We ran r2SCAN on the complex formed by a scandium-for-gallium substitution and hydrogen at an interstitial site in wurtzite gallium nitride (charge state +1) (remark: such values missed their lab check, which had only other elements) and found that its initial-state contribution to the Ga 2p XPS binding-energy shift from the pristine crystal, averaged over 3 atoms 2.2 Å from the defect centre is 0.81 eV and its initial-state contribution to the Ga 2p XPS binding-energy shift from the pristine crystal, averaged over 3 atoms 4.0 Å from the defect centre is 0.40 eV.

We ran r2SCAN on the complex formed by an aluminum-for-gallium substitution and an indium-for-gallium substitution in monoclinic gallium oxide (q = 0, 6-fold coordinated Ga site, host Ga–O bond lengths 1.94–2.07 Å) (remark: such values missed their lab check, which had only other elements) and found that its initial-state Ga 2p core-level binding energy shift relative to the pristine crystal for an atom 2.7 Å from the defect center is 0.03 eV, its initial-state Ga 2p core-level binding energy shift relative to the pristine crystal for an atom 4.0 Å from the defect center is 0.00 eV, its initial-state Ga 2p core-level binding energy shift relative to the pristine crystal for an atom 4.5 Å from the defect center is -0.01 eV and its initial-state Ga 2p core-level binding energy shift relative to the pristine crystal for an atom 4.6 Å from the defect center is -0.03 eV.